* ordered Sr0.2Ca0.8S (C2/m), at 300 K: r²SCAN size of cubic forces relative to harmonic forces in per cent for classical thermal motion 17, four-phonon scattering as a percentage of all scattering of heat-carrying phonons 11, coherence contribution to lattice thermal conductivity in percent 3
* Pt3In2 (P63/mmc), at 600 K: r²SCAN size of cubic forces relative to harmonic forces in per cent for classical thermal motion 27, four-phonon scattering as a percentage of all scattering of heat-carrying phonons 11, coherence contribution to lattice thermal conductivity in percent 16
* ThHTeI (R3m), at 600 K: r²SCAN+rVV10 size of cubic forces relative to harmonic forces in per cent for classical thermal motion 25, four-phonon scattering as a percentage of all scattering of heat-carrying phonons 10, coherence contribution to lattice thermal conductivity in percent 1
* Y3MnGaS7 (P63), at 600 K: r²SCAN size of cubic forces relative to harmonic forces in per cent for classical thermal motion 25, four-phonon scattering as a percentage of all scattering of heat-carrying phonons 9, coherence contribution to lattice thermal conductivity in percent 31
* wolframite-type scandium niobate (P2/c), at 300 K: r²SCAN size of cubic forces relative to harmonic forces in per cent for classical thermal motion 15, four-phonon scattering as a percentage of all scattering of heat-carrying phonons 4, coherence contribution to lattice thermal conductivity in percent 6
* AlSiTe3 (P-31m), at 600 K: r²SCAN+rVV10 size of cubic forces relative to harmonic forces in per cent for classical thermal motion 24, four-phonon scattering as a percentage of all scattering of heat-carrying phonons 13, coherence contribution to lattice thermal conductivity in percent 8
* spinel CuIn5S8, at 600 K: r²SCAN size of cubic forces relative to harmonic forces in per cent for classical thermal motion 28, four-phonon scattering as a percentage of all scattering of heat-carrying phonons 17, coherence contribution to lattice thermal conductivity in percent 18
* gadolinium pyrosilicate (P21/c), at 600 K: r²SCAN size of cubic forces relative to harmonic forces in per cent for classical thermal motion 19, four-phonon scattering as a percentage of all scattering of heat-carrying phonons 21, coherence contribution to lattice thermal conductivity in percent 23
* K2Sn2O3 (I213), at 300 K: r²SCAN size of cubic forces relative to harmonic forces in per cent for classical thermal motion 23, four-phonon scattering as a percentage of all scattering of heat-carrying phonons 15, coherence contribution to lattice thermal conductivity in percent 20